When Sr4NiWO8 [Cmmm] is calculated with r2SCAN, the maximum on-site magnetic moment is 1.63 μ_B, the Js is 0.00 T and the energy of the lowest non-ferromagnetic order relative to the ferromagnetic state is -18.1 meV per magnetic atom.
We ran r2SCAN on Fe2Pd6B [Fm-3m] and found that its maximum on-site magnetic moment is 3.59 μ_B, its Js is 0.00 T, its absolute DOS spin polarization at EF is 0.00 % and its energy of the lowest non-ferromagnetic order relative to the ferromagnetic state is -94 meV per magnetic atom.